Computed values

crystal	space group	case	theory	result
MgZnO2	P3m1	-	PBEsol	volume 12 Å3/atom
ZnGeN2	R3m	biaxially strained by -1.6% in the (0001) plane	PW91	energy difference ΔE with respect to the unstrained lattice 6.620 meV per atom; mean in-plane stress σ_∥ (positive = tensile) -5.554 GPa
Ir2ZnSi2	P-3m1	+1% biaxial strain in the (0001) plane	PBE	lattice parameter along the a axis 4.048 Å; mass density 11.15 g/cm^3; mean NN distance 2.420 Å; shortest Ir–X distance (X in the first shell) 2.383 Å; longest Ir–neighbour distance in the first coordination sphere 2.569 Å
ZnTaSb2	R3m	-	PBEsol	volume 29 Å3/atom